According to fully quasi-harmonic phonons in HSE06 (with r²SCAN's k-mesh correction), chalcopyrite AlCuSe2 has a mean linear thermal expansivity at T = 300 K from fully quasi-harmonic HSE06 phonons of 9.8 ×10⁻⁶ K⁻¹. At the r²SCAN+DMFT at 600 K with a fixed double counting, paramagnetic, from the conductivity under 0.5 eV level, Fe6Ga2B in P-62m shows a ħω_p (DMFT, σ(ω) integrated from 0 to 0.5 eV) of 4.09 eV. According to HSE, Ta2Ba2O7 in No. 63 has an n-type Fermi surface complexity factor Nv*K* from HSE06 of 1.1, a me* (HSE06, lightest direction) of 0.70 m₀, a HSE06 conduction-band effective mass in the heavy-mass direction of 11.6 m₀, a min[E_CB2(k) − E_CB1(k)] for k near the CBM (HSE06) of 0.13 eV, an assured HSE06 conduction-band complexity factor of 1.1 and an assured HSE06 electron DOS effective mass of 1.70 m₀. At the GGA-PBEsol level, the (121) surface of YNi2Ga5 in Immm (no spin) shows a surface formation energy of 1.22 J m⁻².